First-principles data

Compound  Case  Theory  Remark  Adsorption energy (negative if bound) [eV]
F2 adsorbed on amorphous SiO2 with 4.1 Si-CH3 per nm²  coverage 0.69 per nm², intact  rev-vdW-DF2//r2SCAN+rVV10  not checked against measurements; one small patch, and a learned potential made the glass; at best metastable, as a reacted form is lower in r2SCAN+rVV10  -0.15